Computed values

## amorphous InGaZnO4 with a low mass density of 5.24 g cm⁻³, In atom (bonded to 5 O; 3.01 Å from the defect) at interstitial H (charge +1; as a hydroxyl; nearest metals Ga at 2.5 Å, Zn at 2.7 Å, In at 2.9 Å, Ga at 3.0 Å and In at 3.0 Å)
r²SCAN results
remark: not checked against measurements; a learned potential made the glass; without the cell's charged background, about 0.2 eV higher per unit of positive charge; with the core hole its sign may differ
initial-state In 1s binding-energy shift (relative to its element's mean in the defect-free film): 0.10 eV
initial-state In 1s binding-energy shift (relative to the same atom without the defect): 0.13 eV